Computed values

[RPBE] a single W adatom at an A step (with a square microfacet) of Ru(0001) (remark: the adatom is metastable, as it's lower once it enters or rearranges the surface): adsorption energy difference between the foot of the step and the terrace (step minus terrace, negative if the step is favored) = -1.109 eV
[r2SCAN+rVV10] single Mo adatom at a type-A step edge (square microfacet) of Rh(111) (remark: the adatom is metastable, as it's lower once it enters or rearranges the surface; the slab's magnetism may be an artefact): adsorption energy difference between the foot of the step and the terrace (step minus terrace, negative if the step is favored) = -1.190 eV
[r2SCAN+rVV10] isolated Cu adatom at an Mn-alloyed B-type step edge on Cu(111) (Mn in alternate edge sites) (remark: the added element's arrangement is assumed): adsorption energy difference between the foot of the step and the terrace (step minus terrace, negative if the step is favored) = -0.639 eV
[r2SCAN+rVV10] isolated Ir adatom at an Zn-alloyed B-type step edge on Ir(111) (Zn in alternate edge sites) (remark: the adatom is metastable, as it's lower once it enters or rearranges the surface; the added element's arrangement is assumed): adsorption energy difference between the foot of the step and the terrace (step minus terrace, negative if the step is favored) = -0.957 eV